First-principles data

crystal	symmetry	case	theory	remark	initial-state O 1s core-level shift ΔE_B with respect to the perfect crystal for the atom at 1.7 Å from the defect centre [eV]	initial-state O 1s core-level shift ΔE_B with respect to the perfect crystal for the atom at 1.8 Å from the defect centre [eV]	initial-state O 1s core-level shift ΔE_B with respect to the perfect crystal for the atom at 2.4 Å from the defect centre [eV]	initial-state O 1s core-level shift ΔE_B with respect to the perfect crystal for the atom at 2.7 Å from the defect centre [eV]	initial-state O 1s core-level shift ΔE_B with respect to the perfect crystal for the atom at 2.8 Å from the defect centre [eV]	initial-state O 1s core-level shift ΔE_B with respect to the perfect crystal for the atom at 3.2 Å from the defect centre [eV]
monoclinic HfO2	P21/c	Cu interstitial neighboring Ba on the Hf site, charge -1	r²SCAN	such values missed their lab check	-0.33	-0.11	-0.69	-0.61	0.17	-0.64